DFT results

Compound; Symmetry; System; Theory; Remark; Binding energy Eb of the defect pair (negative for attraction) [eV]
Ca4Ir4SO13; P1; middle pair; HSE06; doubtful: it includes the strain energy of another functional's geometry; -1.136
Ga3Al10Zn2P6As9; P1; closely spaced dopants; AM05; doubtful: it includes the strain energy of another functional's geometry; 0.042
Pt3Pd3S11Cl; P1; far pair; MACE-MPA-0 (machine-learned potential); doubtful: it includes the strain energy of another functional's geometry; -0.054
Ba10Sr5O13Br2; C2/m; closely spaced dopants; MS0; doubtful: it includes the strain energy of another functional's geometry; -0.496
Ga3Al2B10P15; P1; distant dopant pair; r2SCAN+D3(BJ); doubtful: the reference from which the result counts may be unsound; -0.054
Y7PbN8; P4/mmm; distant dopant pair; r2SCAN; doubtful; -0.283
Ta2Nb5MoAsP7; P1; distant dopant pair; HSE06; doubtful: it includes the strain energy of another functional's geometry; -0.059
InGa7AsP7; Pm; distant dopant pair; GFN1-xTB (tight binding); doubtful: the cells may differ in a second way, such as a distortion that only some of them made, so their differences needn't come from the stated change; 0.021